Simulation summary

We ran rev-vdW-DF2 on r2SCAN+rVV10 geometries on one Ag atom on free-standing pristine monolayer 1H-WSe2, at 6% biaxial tension (remark: not checked against measurements) and found that its Eb for penetration through the sheet, from the landing site is 1.77 eV.

We ran r2SCAN on Bi-substituted 3C-SiC (F-43m) at a doping level of 1.5×10²¹ atoms/cm³ (3.12% of Si lattice positions) (periodic array of neutral dopants, at the undoped r2SCAN lattice, no spin-orbit coupling) (remark: not checked against measurements) and found that its number of conduction-band electrons per donor is 1.

When the etch step (*O)3Si(OH) + HCl(g) → (*O)3SiCl + H2O(g) (HCl replacing OH) on hydroxylated low-cristobalite SiO₂(101) with 4.9 non-geminal silanols per nm² (1.63 nm² cell) is calculated with HSE06-D3(BJ)//r2SCAN+rVV10 (remark: not checked against measurements), the pre-reaction adsorption energy, negative for a bound state is -0.45 eV, the energy of reaction between the separated reactants and the separated products is 0.19 eV, the ΔE_rxn (separated reactants → separated products, most favourable site found) is 0.10 eV, the energy of reaction from the isolated reactants to the adsorbed products, without desorption is -0.17 eV and the ΔE_des of the gaseous product is 0.36 eV.

We ran optB88-vdW//rev-vdW-DF2 on the Al(CH₃)ClI adsorbate on the Al/Sc-terminated Al₃Sc(111) facet (remark: the same calculation in rev-vdW-DF2 missed its lab check on binding energies; some starts fell apart, so it may be short-lived) and found that its adsorption Gibbs free energy ΔG_ads(T, p) at T = 200 °C and p = 10 Pa, harmonic approximation is -0.75 eV, its adsorption Gibbs free energy ΔG_ads(T, p) at T = 300 °C and p = 10 Pa, harmonic approximation is -0.48 eV and its adsorption Gibbs free energy ΔG_ads(T, p) at T = 400 °C and p = 10 Pa, harmonic approximation is -0.22 eV.

When the gas-phase reaction CrBr3 → CrBr2 + Br is calculated with ωB97M-V//PBE0-D3(BJ), the reaction enthalpy for bond cleavage at 298 K is 198.4 kJ/mol, the reaction free energy at 298 K and 1 bar is 159 kJ/mol, the reaction free energy at 500 K and 1 bar is 131 kJ/mol and the reaction free energy at 700 K and 1 bar is 103 kJ/mol.

We ran r2SCAN+rVV10 on HfCl4 adsorbed on F-covered TiN(111) with all sites of the next N plane occupied by F (0.93 nm² cell) and found that its closest Hf···F contact, Hf of the molecule to F of the surface is 3.47 Å and its q_Bader of the adsorbed molecule is 0.03 e.

We ran rev-vdW-DF2 on Me-amd-covered Ni(111) (0.85 nm² cell, Me-amd: N,N'-dimethylacetamidinate) and found that its work function for an areal density of 1.2 adsorbates per nm² is 3.67 eV, its q_Bader per adsorbate (average, 1.2 nm⁻²) is -0.39 e, its work function for an areal density of 2.4 adsorbates per nm² is 2.91 eV, its q_Bader per adsorbate (average, 2.4 nm⁻²) is -0.47 e, its work function for an areal density of 3.5 adsorbates per nm² is 2.78 eV and its q_Bader per adsorbate (average, 3.5 nm⁻²) is -0.49 e.

We ran ωB97M-V//ωB97X-D3(BJ) on gaseous Mo(cod)(CO)3⁻ (anion of: tricarbonyl(1,5-cyclooctadiene)molybdenum) and found that its ground-state 2S + 1 value is 2.

When aqueous [ZnF2(OH)(H2O)]⁻ (tetrahedral, singlet) is calculated with B3LYP-D4/C-PCM with no outer waters, the Zn-F distance is 1.921 Å, the Zn–OH distance is 1.920 Å and the Zn–O distance to the aqua ligand is 2.146 Å.

When randomly located aluminum vacancy defects (V_Al) in Al₃Lu (Pm3̄m) (5.8 per 100 lattice sites, or 8% of the Al sites) is calculated with r2SCAN on PBEsol geometries, the density of states at the Fermi level is 0.32 states/(eV atom).

We ran r2SCAN-D4//ωB97X-D3(BJ) on the gas-phase dissociation HfF4(NMe3) → HfF3(NMe3) + F (remark: not checked against measurements) and found that its ΔE_diss(0 K) is 7.00 eV.

When the reaction Ge(OH)(g) + e⁻ → Ge⁻(g) + OH(g) is calculated with PBE0-D3(BJ)//ωB97X-D3(BJ) (remark: not checked against measurements), the thermodynamic threshold energy at 0 K is 2.83 eV.

We ran r2SCAN+rVV10 on the reaction Ru(EtCp)2 → C14H17Ru* + H* (by C-H scission; Ru(EtCp)2 = bis(ethylcyclopentadienyl)ruthenium) at a full inhibitor layer of 3-hexyne (bound by hexyne → C6H9* + ½ H2; 3.2 per nm²), less one molecule per cell, on clean (0001) surface of ruthenium (1.57 nm² cell) (remark: not checked against measurements) and found that its ETS relative to the separated reactants is 0.17 eV, its activation barrier relative to the adsorbed state is 0.94 eV, its ETS(inhibited) − ETS(uninhibited), each at its best site is 2.47 eV and its ΔEr for forming the adsorbed products from the non-interacting reactants is -0.44 eV.

We ran r2SCAN + Landauer transport on the Si-terminated fluorite CoSi2(111) / 11.4 Cl atoms per nm² / Si-terminated fluorite CoSi2(111) junction (listed from the bottom up, close-packed rows parallel, the two leads twinned) (remark: this method missed its lab check on sharp joins of pure metals; an idealized interface; tunneling, so only an order of magnitude) and found that its resistance–area product (RA) is 256 fΩ m², its R̄ is 99.5 % and its area-normalized Landauer conductance is 0.003884 ×10¹⁵ S/m².

When Br⁻ formation from gaseous SeO₂Br₂ by electron-induced ion-pair dissociation, leaving a rearranged SeO₂Br⁺ fragment is calculated with ωB97M-V//ωB97X-D3(BJ) (remark: not checked against measurements), the thermodynamic threshold energy at 0 K is 7.06 eV.

We ran ωB97M-V//ωB97X-D3(BJ) on the gas-phase reaction MoCl5 + SiH(OSiH3)3 → MoHCl4 + SiCl(OSiH3)3 (second reactant: a molecular model of a hydride; surface modeled: silica) (remark: not checked against measurements) and found that its enthalpy of activation at 298 K (doublet pathway, from separated reactants) is 26.2 kJ/mol.

We ran rev-vdW-DF2 on interstitial O in the subsurface of Si-terminated NbSi₂(101̄2) (1.0 O atoms/nm², most stable site 2.15 to 4.3 Å deep) (remark: this method missed its lab check on pure metals) and found that its oxygen absorption energy from H₂O gas with release of H₂ gas (positive = endothermic) is 1.23 eV and its relative energy (on-surface oxygen taken as zero) is 2.78 eV.

We ran rev-vdW-DF2//r2SCAN+rVV10 on the reaction Al(HCOO)2* + F* + HCOOH(g) → Al(HCOO)3* + HF(g) at a top Al atom (originally bonded to 3 F and 3 O) on fluorinated α-Al₂O₃(0001) with 10.2×10¹⁴ F/cm² (in a rebuilt form of the surface, 1.37 nm² cell) (remark: not checked against measurements; the starting site has a lower form; the surface has many rebuilt forms, and lower ones may exist) and found that its ligand uptake energy (negative = exothermic) is 0.44 eV.

When gaseous TiF2Cl2 (name: dichlorodifluorotitanium) is calculated with ωB97M-V without VV10//ωB97X-D3(BJ), the electric dipole moment is 0.20 D.

We ran r2SCAN+rVV10 on a free-standing (111) slab of nonpolar orthorhombic (Pbcn) Hf₀.₅Zr₀.₅O₂ with 4 cation layers (indexed on a 4.9 × 5.7 × 5.2 Å cell, Hf and Zr in alternate planes, bare) (remark: not checked against measurements; it may have no barrier to the lower form; only metastable; the k-mesh can miss a band edge) and found that its χ (from bulk CBM, face with higher E_vac) is 2.60 eV and its depth of the bulk conduction band minimum below vacuum on the lower-vacuum-level side is 2.48 eV.

When HCOOH* → HCOO* + H* on Mo(321) is calculated with rev-vdW-DF2, the TS O···H distance (bond cleavage) is 1.28 Å, the magnitude of the imaginary frequency at the transition state in the rigid-slab approximation is 1369 cm^-1, the Bader charge on the adsorbate in the transition state (net) is -1.26 e and the zero-point energy contribution to the forward activation barrier is -0.21 eV.

When a Ga atom (bonded to 5 O; 3.04 Å from the defect) at interstitial H (charge -1; as a hydroxyl; nearest metals Zn at 2.5 Å, Zn at 2.5 Å, Zn at 2.6 Å, Zn at 2.8 Å and Zn at 3.0 Å) in amorphous In-Ga-Zn oxide (In:Ga:Zn = 1:3:6) is calculated with HSE06 on r2SCAN geometries (remark: such values missed their lab check; a learned potential made the glass; it may ionize in a larger cell; metals trap two of the electrons, and in HSE06 such forms are almost never as stable as charge +1; the sign means little, as η is near 1), the gallium-71 quadrupolar coupling C_Q is -11.6 MHz.

When an N atom (bonded to 2 C and Si, and to Si of the surface) of intact adsorbed SiH3(NEt2) on bare Si(100), with buckled dimers (p(2×2)) (coverage 0.85 per nm²) is calculated with PBEsol ΔSCF on r2SCAN+rVV10 geometries (remark: not checked against measurements; at best metastable, as a reacted form is lower), the core-level N 1s binding-energy shift (relative to N bonded to 2 C and Si in gaseous SiH3(NEt2)) is 0.81 eV.

When tetragonal P42/nmc HfO₂ with Ca substituting 6.25% of the cation sites and charge-compensating vacancies on 3.12% of the O sites (clamped to the polar phase's (001) plane at +2% biaxial strain, in its own lowest orientation, one quasi-random Hf30Ca2O62 cell) is calculated with r2SCAN (remark: the same calculation in r2SCAN+rVV10 missed its lab check; the tetragonal cell is distorted, and is tetragonal only on average), the orientationally averaged static dielectric constant, clamped cell is 35.7, the strain-clamped static relative permittivity normal to the film, fourfold axis perpendicular to the film normal is 41.2, the smallest principal value of εr^S (static) is 22.5, the middle principal static relative permittivity at fixed strain is 32.4 and the highest principal static relative permittivity at constant strain is 52.2.

We ran HSE06 on r2SCAN geometries on an In atom (bonded to 4 O at 1.97 to 2.14 Å) in amorphous In-Ga-Zn oxide (In:Ga:Zn = 4:2:3) (defect-free, quenched sample 5) (remark: such values missed their lab check, which had only other elements; a learned potential made the glass) and found that its ¹¹⁵In C_Q is -369 MHz.

We ran HSE06 on r2SCAN geometries on an In atom (with a share of the trapped electrons; neighbours O at 2.16, 2.17, 2.19, 2.20 and 2.61 Å; nearest metal In at 2.96 Å; 3.96 Å from the defect) at an O vacancy holding one H (charge -1; as H on metal; the missing O was bonded to 1 In, 1 Ga and 2 Zn; nearest metals Zn at 1.9 Å, Zn at 1.9 Å, In at 2.5 Å, Ga at 2.9 Å and In at 3.4 Å) in amorphous In-Ga-Zn oxide (In:Ga:Zn = 1:1:2) (remark: such values missed their lab check, which had only other elements; a learned potential made the glass; it may ionize in a larger cell; metals trap two of the electrons, and in HSE06 such forms are almost never as stable as charge +1; includes a lasting rearrangement of the glass) and found that its ¹¹⁵In C_Q is 154 MHz and its electric field gradient asymmetry parameter is 0.48.

When N on O's site next to interstitial H in Si2N2O (Cmc21) (charge -1, spin 1/2, about Cs symmetry, nucleus: N with 1 H at 1.03 Å and 2 Si at 1.70 Å, part of the defect, 1.7 Å from the atom with the most spin) is calculated with PBEsol on HSE06 geometries (remark: this charge is never the stable one), the a_iso(¹⁴N) is 104 MHz, the dipolar hyperfine coupling T of ¹⁴N (A∥ = A_iso + 2T) is -0.22 MHz, the quadrupolar coupling constant CQ for nitrogen-14 is 2.52 MHz and the ∫(ρ↑ − ρ↓) dV over the atom's Voronoi cell is 0.069 electrons.

When H impurity at the coincidence interface of (111)-oriented Cu and (0001)-oriented Ru (one solute atom per 0.72 nm², matched at 13:12 surface cells, rotated by 16.1°, Ru strained by -2.7% and -2.7%) is calculated with RPBE (remark: the same calculation in r2SCAN missed its lab check; an idealized interface, with no sites tried inside the Ru; the conductor would break within itself first), the free-surface minus interface segregation energy per solute atom (Rice-Wang, negative = embrittling), with the solute on the Cu fracture surface is -0.25 eV.

When an O atom (bonded to 1 In and 3 Zn; 3.85 Å from the defect) at an O vacancy holding one H (charge -1; as H on metal; the missing O was bonded to 1 Ga and 2 Zn; nearest metals Zn at 1.8 Å, Zn at 2.5 Å, Ga at 2.7 Å, Zn at 3.4 Å and Ga at 3.8 Å) in underdense amorphous InGaZnO₄ of density 5.53 g/cm³ is calculated with r2SCAN (remark: such values missed their lab check; a learned potential made the glass; metals trap two of the electrons, and in HSE06 such forms are almost never as stable as charge +1), the ¹⁷O quadrupolar coupling constant C_Q is 2.28 MHz and the electric field gradient asymmetry parameter is 0.34.

We ran rev-vdW-DF2//r2SCAN+rVV10 on the reaction Si2H6(g) → Si2H5* + H* (dissociative adsorption) at the two atoms of one dimer (bare Si and bare Si) on clean Si(001)-2×1 with a single C atom immediately beneath the site (2.36 nm² cell) (remark: not checked against measurements) and found that its adsorption energy prior to reaction, negative for binding is -0.58 eV and its reaction energy ΔE, separated reactants → product is -2.30 eV.

We ran harmonic transition-state theory on rev-vdW-DF2 on WBr₃(ads) → WBr₂(ads) + Br(ads) on Si-terminated tetragonal WSi₂(112) (remark: this method missed its lab check on barriers) and found that its 200 °C forward rate constant, log10(k/s⁻¹) is 10.4, its 300 °C forward rate constant, log10(k/s⁻¹) is 10.7, its 400 °C forward rate constant, log10(k/s⁻¹) is 11.0 and its log10 of the reverse rate constant in s⁻¹ at 300 °C, per site at unit coverages is 8.4.

We ran PBEsol on a coherent V film on TiN(111) whose next N plane is entirely O (remark: the same calculation in r2SCAN+rVV10 missed its lab check on wetting; an idealized termination) and found that its formation energy per atom of monolayer 1 relative to the unstrained bulk metal (negative = wetting) is 1.73 eV and its γ(1 ML/substrate) − γ(bare substrate), with μ_metal = E_bulk is 3.58 J/m².